Computed values

[MACE-MPA-0 (machine-learned potential)] rock-salt zinc telluride: polycrystalline longitudinal elastic wave velocity v_l = 3.386 km/s, S-wave velocity of the polycrystalline material = 1.819 km/s, elastic-constant Debye temperature T_D = 210.0 K; vs measured: ZnTe (F-43m): longitudinal speed of sound 3.8 km/s (298 K), Debye temperature 223 K
[WC] rock-salt scandium(III) nitride (Fm-3m): polycrystalline longitudinal elastic wave velocity v_l = 9.993 km/s, S-wave velocity of the polycrystalline material = 6.190 km/s, elastic-constant Debye temperature T_D = 910.0 K; vs measured: Debye temperature 721 K
[MACE-MPA-0 (machine-learned potential)] cubic perovskite strontium hafnium oxide, at 4.5 gigapascals: polycrystalline longitudinal elastic wave velocity v_l = 6.529 km/s, S-wave velocity of the polycrystalline material = 3.715 km/s, elastic-constant Debye temperature T_D = 512.2 K; vs measured: SrHfO3 (orthorhombic perovskite, Pnma) at ambient pressure: longitudinal speed of sound 6118 m/s (ceramic, 298 K, 91% dense, ultrasonic pulse-echo), transverse speed of sound 3531 m/s (ceramic, 298 K, 91% dense, ultrasonic pulse-echo), Debye temperature 490 K (ceramic, from elastic constants, 91% dense, ultrasonic pulse-echo)
[PET-MAD-S 1.6 (machine-learned potential)] cubic ZrPtGe (F-43m): polycrystalline longitudinal elastic wave velocity v_l = 4.586 km/s, S-wave velocity of the polycrystalline material = 2.281 km/s, elastic-constant Debye temperature T_D = 282.6 K
[CHGNet 0.3.0 (machine-learned potential)] Ni3Ga (Pm-3m): polycrystalline longitudinal elastic wave velocity v_l = 4.986 km/s, S-wave velocity of the polycrystalline material = 1.968 km/s, elastic-constant Debye temperature T_D = 294.8 K
[rigid-ion Morse (force field)] cubic ordered Zn₂Sn₀.₅Si₀.₅O₄ (F-43m): polycrystalline longitudinal elastic wave velocity v_l = 6.061 km/s, S-wave velocity of the polycrystalline material = 2.917 km/s, elastic-constant Debye temperature T_D = 446.3 K
[CHGNet 0.3.0 (machine-learned potential)] half-Heusler lithium zinc arsenide: polycrystalline longitudinal elastic wave velocity v_l = 3.368 km/s, S-wave velocity of the polycrystalline material = 1.162 km/s, elastic-constant Debye temperature T_D = 150.7 K
[PET-OMat-S (machine-learned potential)] spinel trihafnium tetranitride: polycrystalline longitudinal elastic wave velocity v_l = 5.462 km/s, S-wave velocity of the polycrystalline material = 2.736 km/s, elastic-constant Debye temperature T_D = 385.7 K
[MACE-MPA-0 (machine-learned potential)] cubic BaPbNb₂O₆ (Fm-3m): polycrystalline longitudinal elastic wave velocity v_l = 5.748 km/s, S-wave velocity of the polycrystalline material = 2.776 km/s, elastic-constant Debye temperature T_D = 383.7 K
[PET-MAD-S 1.6 (machine-learned potential)] cubic indium monoiodide (Pm-3m): polycrystalline longitudinal elastic wave velocity v_l = 2.359 km/s, S-wave velocity of the polycrystalline material = 1.230 km/s, elastic-constant Debye temperature T_D = 122.2 K
[PET-OMAD-S (machine-learned potential)] cubic Na3PSe4 (I-43m): polycrystalline longitudinal elastic wave velocity v_l = 3.027 km/s, S-wave velocity of the polycrystalline material = 1.437 km/s, elastic-constant Debye temperature T_D = 167.8 K
[PBEsol] cubic VNiSi (F-43m): polycrystalline longitudinal elastic wave velocity v_l = 7.112 km/s, S-wave velocity of the polycrystalline material = 3.728 km/s, elastic-constant Debye temperature T_D = 524.4 K